With r2SCAN meta-GGA, we obtain for Zr2CuSi4 [Cmcm] a bulk modulus of 135 GPa.
With r2SCAN meta-GGA, we obtain for Ge4Se5Sn [C2/m, no. 12] a sunlight absorbed by an opaque piece of 35 %, a daylight through a 10 nm film of 6 %, a width of hyperbolic range of 0.00 eV and a mean interband ε2 from 800 to 2500 nm of 25.
With r²SCAN+U, we obtain for Fe2NiO8P2 [P21, no. 4] a shear modulus of 49.7 GPa, a Young's modulus of 128 GPa, a Poisson ratio of 0.29, a density of 4.07 g/cm³, a hydrostatic bulk modulus of 98.0 GPa and a universal anisotropy index of 0.46.
Calculations on LaPt4GaAl2 [R-3m] with r2SCAN meta-GGA yield a nearest neighbours (Pt–Al) of 2.53 Å, a nearest neighbours (Pt–Ga) of 2.53 Å and a nearest neighbours (La–Pt) of 3.16 Å.